Simulation summary

formula	system	method	remark	core-level Zn 2p3/2 binding-energy shift (relative to the substrate's own line) [eV]
hydroxylated wurtzite ZnO(0001), with 5.6 bridging OH per nm²	surface Zn atom (bonded to 3 O, and to S of the adsorbate; 1.2 Å below the adsorbate-free surface's top heavy atom) beside the adsorbed product of the step OH* + H2S → SH* + H2O, coverage 0.92 per nm²	PBEsol ΔSCF on r2SCAN+rVV10 geometries	its lab check passed, but had no case like this; the slab has an unscreened polarization field; the slab's own field lowers the top's lines by roughly 0.2 eV against the substrate's; the product may have lower forms	-0.14